[r2SCAN+D3(BJ)] AlAs₂In₃P₂ (Amm2), uniaxially strained by +1.5% along [001]: calculated band gap = 1.02 eV
[DFT (r2SCAN)] CoFe₂Si (C2/m): calculated band gap = 0.00 eV
[DD-RSH-CAM] ScGaAl2N4 (Pmm2), +1% biaxial strain in the (001) plane: calculated band gap = 4.55 eV
[AM05] GeMg₄O₈Si (I4̄): calculated band gap = 3.87 eV
[hybrid DFT (HSE06)] Co₄ScZn (F4̄3m), uniaxially strained by +1.5% along [111]: calculated band gap = 0.00 eV
[LAK] Nb6RuAlC4 (P-6m2): calculated band gap = 0.00 eV
[DFT (PBEsol)] AgCd₂GaO₄ (I4̄2m): calculated band gap = 0.00 eV
[hybrid DFT (HSE06)] 2H-AgAlO₂, +1.5% biaxial (112̄0) strain at constant perpendicular cell length: calculated band gap = 2.69 eV [expt.: unstrained AgAlO2 (β, cristobalite type): band gap = 2.95 eV]
[hybrid DFT (HSE06)] Sr5Te4Se (C2/m): calculated band gap = 2.39 eV
[rSCAN] Al₂BP₃ (P3m1), (0001) in-plane biaxial strain of -1.5%: calculated band gap = 1.15 eV
[CAM-B3LYP] MgTe (R-3m), -3% uniaxial strain along [11-20]: calculated band gap = 5.42 eV [expt.: unstrained MgTe (phase not stated): band gap = 3.49 eV]
[hybrid DFT (HSE06)] Li₂O₃Sn (Cmmm), uniaxially strained by -1.2% along [100]: calculated band gap = 4.18 eV
[LDA (VWN)] NbPt₃ (Pm3̄m): calculated band gap = 0.00 eV
[hybrid DFT (HSE06)] Ga₃La₂Pt (Imm2): calculated band gap = 0.00 eV
[DFT (r2SCAN)] InCu2Sn4 (R-3m), -1% biaxial strain in the (11-20) plane: calculated band gap = 0.00 eV
[evGW0@PBEsol] Mg₂SSe (I4̄2d): calculated band gap = 4.57 eV